Calculated properties

Task: estimate the RPBE on rescaled r2SCAN geometries result for a free-standing (110) nanofilm (thickness 0.48 nm) of HfN in Fm-3m (thickness of 3 atomic planes).
Answer: largest local magnetic moment on any atom 0.29 μ_B, lowest signed atom-resolved magnetic moment (positive along the largest moment) -0.01 μ_B and signed sum of atomic magnetic moments in the 6-atom cell 0.58 μ_B

Q: What does RPBE on r2SCAN+rVV10 geometries give for a polar Pca2_1 ZrO$_{2}$(111) slab between the (0001) faces of two ruthenium electrodes shorted together (6 cation planes thick, hcp Ru strained to fit the film, abrupt single-domain model, polarization counted from cubic fluorite, with 1/2 O added for each outermost cation at its top interface, polarized away from the top interface) (remark: the same calculation in HSE06 missed its lab check)?
A: The electron injection barrier at the electrode from which the polarization points away is 1.86 eV, the E$_{C}$ − E$_{F}$ at the interface that the polarisation points towards is 1.68 eV, the Φ$_{p}$ (P pointing away from the interface) is 2.05 eV and the hole injection barrier at the electrode to which the polarization points is 2.23 eV.

Q: What does harmonic transition-state theory on rev-vdW-DF2 give for the reaction IrCp(CO)2* → Ir(cyclo[CCHCHCHCH])(CO)2* + H* on Ir(111) precovered with 1.2 (Cp) per nm² (A = 1.61 nm²) (remark: this method missed its lab check on clean surfaces' barriers; may be too fast, as any rise to the separated fragments isn't counted)?
A: The log10(reaction probability per collision from the gas) at 300 °C, site blocking by the layer ignored is 0.0.

Q: What does HSE06 give for a missing O atom near the interface of SiO$_{2}$ on a relaxed Si$_{0.25}$Ge$_{0.75}$(001) substrate (distance to interface 1 = 1.5 Å, in a-SiO$_{2}$, Si coordination number 2) (remark: one site in one model; not converged with the cell's size; this method missed its lab check)?
A: The effective correlation energy U_eff at charge state +1 is -1.49 eV.